First-principles data

PBEsol (partly with r2SCAN force constants) + T-matrix and Boltzmann transport predicts that boron incorporated on the phosphorus sublattice (B_P) in indium monophosphide (neutral defect with 2 unpaired electrons, concentration 1 × 10²⁰ cm⁻³) (remark: the same calculation in r2SCAN missed its lab check; leaves out scattering by the defect's spin or reorientation; rough, as its electronic state depends on the k-points; sensitive to a small gap between the defect's levels) has a κ_L (300 K, boundary MFP 20 nm) of 3.23 W/mK, a κ_L (300 K, boundary MFP 100 nm) of 6.59 W/mK and a κ_L (300 K, boundary MFP 1000 nm) of 12.6 W/mK. HISS gives barium incorporated on the hafnium sublattice neighboring a hydrogen interstitial (Ba_Hf–Hᵢ) in m-hafnium(IV) oxide (total magnetic moment 1 μB for q = 0 and 0 μB for q = -1, metastable configuration at q = -1) (remark: one charge is never the lowest (negative U); such values missed their lab check) an emission bandwidth at 0 K for electron capture by a center of charge 0 of 0.58 eV. r2SCAN+rVV10 gives h-BN-like AlN with 16.7% Fe substitution on the cation sublattice, layers constrained to be planar (cell and ions relaxed to zero stress, single Al₄₀Fe₈N₄₈ SQS cell) (remark: not checked against measurements; an electronic state is unsure) a unit-cell edge length a of 3.318 Å and a cell parameter c of 4.158 Å. RPBE on r2SCAN geometries predicts that niobium incorporated on the silicon sublattice (Nb_Si) in tungsten silicide (I4/mmm) (remark: not checked against measurements; may not be converged with the cell's size) has a Nb impurity formation energy, referenced to bulk Nb and bulk Si of 2.59 eV. HSE06-D3(BJ)//r2SCAN+rVV10 with a ωB97M-V cluster correction gives the reaction O-H* + Si2Cl6 → O-SiCl3* + SiHCl3 (first ligand exchange; SiCl3 = trichlorosilyl) on amorphous SiO2 with 4.1 OH per nm² (1.45 nm² cell) (remark: not checked against measurements; one patch of a glass that a learned potential made) a pre-reaction adsorption energy (negative = energetically favorable) of -0.89 eV, an overall reaction energy ΔE (isolated reactants → isolated products) of -1.60 eV, a reaction energy ΔE from non-interacting reactants to adsorbed products, desorption not included of -2.36 eV and an energy of desorption of the volatile reaction product of 0.76 eV. LAK on r2SCAN geometries gives an O atom (bonded to 1 Ga and 3 Zn at 1.86 to 2.16 Å) (the higher in coupling of 2 such) in amorphous Ga-Zn oxide (Ga:Zn = 1:2) (defect-free, quenched sample 4) (remark: such values missed their lab check; a learned potential made the glass) a C_Q(¹⁷O) of 3.04 MHz. r2SCAN meta-GGA gives brittle cleavage along a (0001) sheet of Ga solutes occupying Ru lattice sites in elemental ruthenium (P6₃/mmc) (3.95 Ga atoms/nm² (1 per 4 primitive surface cells), charge-neutral supercell, cleaved between atomic layers 2.13 Å apart) (remark: r2SCAN probably overstates the clean faces' magnetism) a largest magnetic moment on any atom after complete rigid separation of 0.65 μ_B. transition-state theory on r2SCAN+rVV10 gives the reaction Si-O + NH3 → Si-NH2 + H-O of one molecule with one Si-O bond in amorphous-phase Zn₂SiO₄ (at a representative 1.64 Å Si–O bond, with the attacked Si coordinated by 4 O, and the leaving O by 1 Si and 2 Zn at 121° and 125° to that bond) (remark: not checked against measurements; a learned potential made the glass; other bonds change too; may be several orders of magnitude too high; the search is unsure in glasses with a metal; the highest of 2 saddles; rough, as the saddle's unstable mode wasn't resolved; a higher saddle may lie on the way; no tunnelling or back reaction) a log10 of the reaction rate per bond in s⁻¹ at 25 °C, in equilibrium with the gas at 1 bar of -33.1. r2SCAN+rVV10 gives polar orthorhombic (Pca21) Hf₀.₂₅Zr₀.₇₅O₂ with La on 12.5% of the cation sites and compensating vacancies on 3.12% of the O sites (mechanically free, single Zr₂₁Hf₇La₄O₆₂ SQS, monodomain, long axis as 1, polarization as 3, sign of P taken from the fluorite reference) (remark: the polar phase is strongly distorted) a frozen-ion piezoelectric stress coefficient e33 of 0.41 C m⁻², a relaxed-ion minus clamped-ion piezoelectric constant e33 of -0.97 C m⁻² and a clamped-ion elastic stiffness C33 of 422 GPa. r2SCAN+rVV10//rev-vdW-DF2 gives Ti(CH₃)Cl₃* + H* → Ti(CH₃)Cl₂* + HCl* on Al-terminated Al₃Ti(110) with a H precoverage of 17.1 per nm² (surface cell area 1.4 nm²) (remark: the same calculation in rev-vdW-DF2 missed its lab check on clean surfaces' barriers; the barrier may be too high, as the path starts above the reactants' lowest state; the surface itself rearranges; the layer rearranges into a higher form than its reference, and a lower one may exist; the search may have missed a lower arrangement of the layer; a lower path, on which other bonds change too, may exist) an activation barrier from reactants adsorbed at infinite separation of 2.41 eV. r2SCAN ΔSCF on r2SCAN+rVV10 geometries predicts that a surface Ge atom (bonded to 3 Ge, and to Al of the adsorbate; 0.1 Å above the adsorbate-free surface's top heavy atom) beside the adsorbed product of the step Ge-H* + AlMe3 → Ge-AlMe2* + CH4 on H-terminated Ge(100)-(2×1) (one H per dimer atom) (at a coverage of 0.78/nm²) (remark: its lab check passed, but had no case like this; a 3p hole stands in for the 3d one; the product may have lower forms) has a Ge 3d5/2 binding energy (referenced to the vacuum level of the adsorbate-free surface, calibrated to one measured line) of 33.40 eV, a Ge 3d5/2 core-level shift with respect to the substrate line of -0.25 eV, a Ge 3d5/2 BE shift from the substrate line (initial-state part only) of -0.32 eV and a relaxation contribution to the Ge 3d5/2 chemical shift with respect to the substrate peak of 0.07 eV. RPBE at r2SCAN's lattice gives B on Ge's site next to Sb on Si's site in zinc-blende SiGe (F-43m) (an ordered alloy, charge 0, C3v symmetry) an average B–Si bond length (3 bonds of the defect B, 64-site supercell, single k-point) of 2.070 Å.